Simulation summary

| crystal | case | theory | remark | result |
|---|---|---|---|---|
| (2×1) phase of H-covered Si(001) | reaction GeH2(g) + H* → GeH3* (insertion in a surface bond) at a surface Si atom, 2.36 nm² cell | ωB97M-V//r2SCAN+rVV10 with a CCSD(T) cluster correction | not checked against measurements | precursor-state adsorption energy before reaction (negative = bound) -0.87 eV; reaction energy from separated reactants to product -2.10 eV |
| α-cristobalite SiO2(101) with 4.9 single silanols per nm² | reaction O-H* + SiCl4 → O-SiCl3* + HCl (first ligand exchange), 1.63 nm² cell | ωB97M-V//r2SCAN+rVV10 | not checked against measurements | precursor-state adsorption energy before reaction (negative = bound) -0.45 eV; energy change on going from the separated reactants to the separated products -0.52 eV; reaction energy excluding product desorption (separated reactants to adsorbed products) -0.94 eV; energy of desorption of the gaseous product 0.41 eV |